Computed values

Crystal; Theory; Remark; ion-clamped dielectric constant; εs
a-Si-Ba-Al-O-N (cation ratio Si:Ba:Al = 75:15:10, N/(N+O) = 0.16); r2SCAN+rVV10; "a learned potential made the glass; the cells have voids"; 2.63; 6.90
amorphous Hf59Si23Y18 oxynitride with 24% N; r2SCAN+rVV10; a learned potential made the glass; 4.38; 17.4
amorphous Si38Al27Ca19B16 oxynitride with 38% N; r2SCAN+rVV10; a learned potential made the glass; 3.06; 8.11
a-HfZrAlOx (Hf:Zr:Al = 68:23:9); r2SCAN+rVV10; a learned potential made the glass; 4.32; 19.2
a-InZnSiSnOx (In:Zn:Si:Sn = 54:34:6:6); r2SCAN+rVV10; a learned potential made the glass; 4.28; 14.1
amorphous Hf80Al20 oxynitride with 48% N; r2SCAN+rVV10; a learned potential made the glass; 5.54; 24.0
amorphous Ti48Zr29Si23 oxide; r2SCAN+rVV10; a learned potential made the glass; 4.16; 17.4
a-Ge–Te–Se (27 at.% Ge, 28 at.% Te and 45 at.% Se); r2SCAN+rVV10; a learned potential made the glass; 8.34; 12.5